Calculated properties

| compound | symmetry | system | functional | electronic DOS in a window of about ±0.4 eV centered on the Fermi energy [states/eV per atom] |
|---|---|---|---|---|
| Zr3Pd5 | P4/mmm | neutral Zr vacancy (14-fold site), 32-atom cell | r2SCAN | 0.564 |